DFT results

SnPb2TeO4Br2 (Amm2) (+2.4% biaxial strain in the (100) plane, other dimensions held) was studied in DFT-HSE06, where its theoretical E_g equals 2.32 eV.